DFT results

- CoSbAs (Cc): DFT (r2SCAN) enthalpy of formation -0.16 eV atom⁻¹
- Tl3BiI6 (C2/m): r2SCAN+rVV10 calculated density 6.21 g/cm^3, ΔE vs. competing phases 51 meV per atom, energy of cohesion 2.43 eV atom⁻¹
- UCI (C2/m): r2SCAN+rVV10 magnetization M 0.00 μB per atom
- K2HgTe2 (Ibam): r2SCAN+rVV10 shear modulus G 6.7 GPa, Young's modulus 18 GPa
- CaCuAs (P6_3/mmc): hybrid DFT (HSE06) enthalpy of formation -0.94 eV atom⁻¹
- LiCr(BF4)F2 (P-1): r2SCAN+U calculated density 2.45 g/cm^3, ΔE vs. competing phases 85 meV per atom
- KGa2Bi3 (P-421m): DFT (r2SCAN) enthalpy of formation -0.18 eV atom⁻¹
- Al3O3N (R-3m): hybrid DFT (HSE06) theoretical band gap 5.90 eV